Compound & Space group & System & Theory & Remark & Result \\
\hline
2×1-reconstructed Si(001) with rebonded SB steps, otherwise Cl-terminated & - & reaction Cl* + H* → HCl(g) (recombinative desorption) at two neighbouring rebonded atoms at a step's foot (Si-Cl and Si-H), 4.73 nm² simulation cell & transition-state theory on HSE06-D3(BJ)//r2SCAN+rVV10 with a CCSD(T) cluster correction & r2SCAN+rVV10 missed its lab check on barriers; the products lie above the transition state; the saddle may be that of another motion & log₁₀ of the first-order rate constant for barrier crossing at 400 °C, in s⁻¹ -8.2; log₁₀ of the first-order rate constant for barrier crossing at 600 °C, in s⁻¹ -3.1; log₁₀ of the first-order rate constant for barrier crossing at 800 °C, in s⁻¹ 0.2; log₁₀ of the first-order rate constant for barrier crossing at 1000 °C, in s⁻¹ 2.4 \\
cobalt-doped Hf$_{0.5}$Zr$_{0.5}$O$_2$ in the polar Pca2_1 phase, Co on 3.12% of cation sites with compensating V_O on 1.56% of O sites & - & σ = 0, single SQS configuration, Zr$_{16}$Hf$_{15}$CoO$_{63}$ & HSE06 & not checked against measurements & bulk modulus K (VRH) 205 GPa; polycrystalline shear modulus in the Hill approximation 106 GPa \\
amorphous form of InGaZnO$_4$ & - & In atom (with a share of the trapped electrons; neighbours O at 2.32, 2.37 and 2.51 Å; nearest metal Zn at 3.05 Å; 3.56 Å from the defect) at interstitial H (charge -1; as a hydroxyl; nearest metals Ga at 2.4 Å, In at 2.6 Å, Ga at 2.7 Å, Zn at 2.8 Å and In at 3.3 Å) & HSE06 ΔSCF on r2SCAN geometries & not checked against measurements; a learned potential made the glass; it may ionize in a larger cell; metals trap two of the electrons, and in HSE06 such forms are almost never as stable as charge +1; without the cell's charged background, about 0.2 eV higher per unit of positive charge & core-electron binding energy shift ΔCEBE of In 3d from the In mean in the defect-free film -0.40 eV \\
Au_6 cluster supported on a WS$_2$ monolayer & - & adsorbed without reacting with the surface & RPA@PBEsol//r2SCAN+rVV10 & the flat form isn't level; not checked against measurements; its convergence wasn't tested & energy of the heaped or upright form less the flat-lying form -0.13 eV \\
HfZrO4 & Pc & Ti on Hf's site, polar orthorhombic phase, Hf and Zr in alternate (001) planes, charge +2, spin 1, about C1 symmetry, nucleus: O with 1 Ti at 1.94 Å, 2 Zr at 2.16 to 2.36 Å and 1 Hf at 2.31 Å, 2.66 Å from the atom with the most spin & r2SCAN on HSE06 geometries & a lower, rearranged state exists; in a test radical the isotropic part was over 25% off the all-electron value & isotropic part of the ¹⁷O hyperfine tensor -3.15 MHz; oxygen-17 anisotropic hyperfine constant b, defined by A∥ = a + 2b -3.18 MHz \\
gallium arsenide & - & arsenic–gallium divacancy, in the q = 0 charge state & r2SCAN & such values missed their lab check, which had only other elements; one k-point can split like atoms by about 0.3 eV & average change in gallium 2p binding energy from its perfect-crystal value for 3 atoms 3.6 Å from the defect center (initial-state approximation) 0.73 eV; average change in gallium 2p binding energy from its perfect-crystal value for 6 atoms 4.1 Å from the defect center (initial-state approximation) -0.22 eV; average change in gallium 2p binding energy from its perfect-crystal value for 3 atoms 4.9 Å from the defect center (initial-state approximation) -0.30 eV \\
boron arsenide & F$\bar{4}$3m & Frank partial at the edge of a vacancy-type faulted loop, Burgers vector 1/3⟨111⟩, line along ⟨110⟩, fault plane (111), core structure: 5/7 ring, with every atom fourfold, dipole array with cores 14 Å apart & HSE06 on r2SCAN geometries & not checked against measurements; the cell has little or no gap, so it may not be converged; an electronic state is unsure & total energy per unit length of dislocation line, E$_{core}$ + E$_{el}$ + E$_{SF}$, As/B core average 2.044 eV/Å \\
RuCp2 adsorbed on bare β-Mo2N(001) & - & coverage 0.69 × 10¹⁴ cm⁻², molecular state & r2SCAN+rVV10 & partly dissociated, with a bond stretched by over 18%; the surface is metastable, as it has a lower form; a bond of the surface opens & energy cost of deforming the surface to its adsorbed geometry 1.90 eV; distortion energy of the adsorbate, E$_{dist}$,ads 7.58 eV; interaction energy of adsorbate and substrate frozen in their adsorbed geometries -11.77 eV; dispersion component of the adsorption energy from the nonlocal correlation functional -1.17 eV \\
amorphous InGaZnO_x (In/Ga/Zn molar ratio 1/4/1) & - & In atom (neighbours O at 2.09, 2.09, 2.12, 2.21 and 2.30 Å; nearest metal Ga at 3.11 Å; 4.92 Å from the defect) at an O vacancy (charge +1; the missing O was bonded to 3 Ga and 1 Zn; nearest metals Ga at 1.7 Å, Ga at 2.0 Å, Ga at 2.4 Å, Zn at 2.6 Å and Ga at 3.6 Å) & LAK on r2SCAN geometries & a learned potential made the glass; this form is never the stable one in HSE06 & site-projected s spin magnetisation (PAW sphere) 0.004 electrons; p-electron spin moment of the atom within its PAW sphere 0.002 electrons; d-projected spin population within the atomic PAW sphere 0.000 electrons \\
the reaction CHOH* → HCO* + H* on Si-terminated C54-TiSi2(111) & - & - & optB88-vdW//rev-vdW-DF2 & the same calculation in rev-vdW-DF2 missed its lab check & E$_a$ from the adsorbed reactant 0.54 eV \\
non-crystalline Si$_3$N$_4$ with 4.3 surface NH$_2$ and 4.3 surface NH per square nanometer & - & reaction Ru(dmbd)(CO)3 → Ru(dmbd)(CO)2* + CO (Ru(dmbd)(CO)3 = tricarbonyl(2,3-dimethylbutadiene)ruthenium), in-plane cell area 1.16 nm², pressure of the gas 10 Pa & transition-state theory on optB88-vdW//r2SCAN+rVV10 & r2SCAN+rVV10 missed its lab check on sticking probabilities; its edge-sharing tetrahedra may be unusually reactive; one patch of a glass that a learned potential made; the slab has a lower form & log10 of the site-normalised net rate (s⁻¹) at 150 °C, parallel reactions not considered -10.0; log10 of the site-normalised net rate (s⁻¹) at 250 °C, parallel reactions not considered -8.1; log10 of the site-normalised net rate (s⁻¹) at 350 °C, parallel reactions not considered -6.9; log10 of the site-normalised net rate (s⁻¹) at 450 °C, parallel reactions not considered -5.9 \\
Mn at the (11-21)[1-100] symmetric tilt grain boundary in hcp Ru & - & one solute atom per 0.84 nm² & r2SCAN & only its sign was checked against measurements; the host has moments that may be an artifact & free-surface minus interface segregation energy per solute atom (Rice-Wang, negative = embrittling), with the most stable site on either fracture surface -0.82 eV; change in work of separation per unit area (solute at its most stable site on either fracture surface) -0.16 J m⁻² \\
the reaction CH2CNH* → CH2CN* + H* on Si-terminated NiSi2(111) & - & - & r2SCAN+rVV10//rev-vdW-DF2 & the same calculation in rev-vdW-DF2 missed its lab check & E$_a$ from the adsorbed reactant 1.70 eV; E$_{TS}$ − E(gas-phase reactant) -0.55 eV \\
AlSc & Pm$\bar{3}$m & F bound to the Sc vacancy, F coordinated by 2 Al and 3 Sc, vacancy formation energy included, F referenced to F$_2$ gas and removed Sc to elemental Sc & r2SCAN & not checked against measurements & solution energy E$_{sol}$ excluding zero-point energy -2.21 eV; ZPE-corrected solution energy -2.20 eV \\
aqueous-phase reaction of NH$_3$ with SiH(SiH$_3$)$_2$-SiH$_3$ (Si cluster model) that breaks the Si-Si bond & - & 3 extra explicit H2O, [etchant] = 1 M, direct route, no adduct & r2SCAN-D4/SMD//B3LYP-D4 & this method missed its lab check; the change with temperature is unreliable & log10 of the reaction rate per bond in 1/s from the Eyring equation at 80 °C with 1 M etchant -10.1 \\
aluminum nitride & P6$_3$mc & brittle cleavage along a (10$\bar{1}$0) sheet of As solutes occupying N lattice sites, hexagonal wurtzite, arsenic at 1.62 atoms per nm² or 1 per 4 primitive cells in the plane, uncharged cell, split between atomic planes 1.79 Å apart exposing Al and N on both surfaces, As on the relaxed free surface after separation & r2SCAN & may depend on the slab's thickness; may be a surface state & ionization energy from the highest occupied level of the As-containing surface 5.22 eV \\
amorphous In-Zn oxide (In:Zn = 1:2) & - & O atom (bonded to 2 In and 2 Zn; to 1 In and 3 Zn without the defect; 2.27 Å from the defect) at an O vacancy (charge +2; the missing O was bonded to 4 In; nearest metals In at 2.1 Å, In at 2.2 Å, In at 2.4 Å, In at 2.8 Å and Zn at 3.0 Å) & HSE06 on r2SCAN geometries & such values missed their lab check; a learned potential made the glass; includes a lasting rearrangement of the glass & ¹⁷O quadrupolar coupling constant C_Q 3.23 MHz \\
hydroxylated ($\bar{1}$11) surface of monoclinic HfO$_2$ with 2.3 terminal and 2.3 bridging OH groups per nm² & - & surface Hf atom (bonded to 6 O, and to Cl of the adsorbate; 1.6 Å below the adsorbate-free surface's top heavy atom; one of 3 alike) beside reacted Si2Cl6 (split into Cl5Si2 (on Hf and O) and Cl (on Hf)), 0.76 nm⁻² coverage & HSE06 ΔSCF on r2SCAN+rVV10 geometries & its lab check passed, but had no case like this; its calibration, in a metal, may not carry over; other products may be lower; less sure for a transition metal in a compound & hafnium 4f7/2 ionisation energy referred to the adsorbate-free surface's vacuum level after calibration against a single measured line 21.54 eV \\
H atom transfer from adsorbed CH$_3$C(CH)OH to the Al-terminated RuAl(100) surface, leaving CH$_3$C(CH)O* & - & - & harmonic transition-state theory on r2SCAN+rVV10//rev-vdW-DF2 & the same calculation in rev-vdW-DF2 missed its lab check on barriers & log10(k$_f$/s⁻¹) at 200 °C 9.4; log10(k$_f$/s⁻¹) at 300 °C 10.0; log10(k$_f$/s⁻¹) at 400 °C 10.4; log10(k$_{rev}$/s⁻¹) at 300 °C, per site at unit coverages 2.8 \\
elementary step SiHCl$_3$* + * → SiCl$_3$* + H* on Mo(111) & - & - & harmonic transition-state theory on RPBE//rev-vdW-DF2 & it probably has a faster way to split; the saddle is mainly another motion than the bond's breaking; further bonds break past the saddle; the reactant is unbound in this method, so this means little & log10(k$_f$/s⁻¹) at 200 °C 12.2; log10(k$_f$/s⁻¹) at 300 °C 12.3; log10(k$_f$/s⁻¹) at 400 °C 12.3 \\
a free-standing (010) film of 6 cation layers cut from antipolar orthorhombic (Pbca) ZrO2 & - & indexed on a 10.1 × 5.3 × 5.1 Å cell, at +3% biaxial strain, bare & one-shot HSE06 on r2SCAN+rVV10 orbitals and geometries & this method missed its lab check; it may have no barrier to the lower form; only metastable; the k-mesh can miss a band edge & IP (bulk VBM, average of both sides) 8.88 eV \\
bare α-Al$_2$O$_3$ (0001) substrate & - & N atom (in C2H6N; bonded to 2 C, and to Al of the surface) of reacted SiMe2(NMe2)2 (split into C4H12NSi (on Al and O) and C2H6N (on Al)), 0.73 nm⁻² coverage & PBEsol ΔSCF on r2SCAN+rVV10 geometries & not checked against measurements; other products may be lower & N 1s core-level shift with respect to N bound to 2 C and Si in gaseous bis(dimethylamino)dimethylsilane -1.61 eV \\
antipolar o-ZrO$_2$ (Pbca) with 6.25% Al cation substitution compensated by 1.56% vacancies on the O sublattice & - & epitaxial constraint: polar phase (001), biaxial strain +2%, orientation of lowest energy for this phase, 1 SQS, Zr$_{30}$Al$_2$O$_{63}$ & HSE06 on r2SCAN+rVV10 geometries & not checked against measurements; the polar phase is strongly distorted & highest occupied energy level vs. that of the ferroelectric Pca2_1 film, aligned on the anions 0.02 eV; CBM position referenced to the CBM of the polar Pca21 film, using anion alignment 0.16 eV \\
ring cleavage of cyclo[C(CH)CCCHCH](a) to give CHCCHCHCC(a) on IrSi (Si-terminated (011) surface, cell edges b < a < c) & - & - & harmonic transition-state theory on optB88-vdW//rev-vdW-DF2 & the same calculation in rev-vdW-DF2 missed its lab check on barriers; the barrier may be too low, as DFT didn't follow the whole path & log10(k$_f$/s⁻¹) at 200 °C -5.8; log10(k$_f$/s⁻¹) at 300 °C -2.4; log10(k$_f$/s⁻¹) at 400 °C 0.0; log₁₀ of the backward rate constant k$_b$ (s⁻¹) at 300 °C 9.2 \\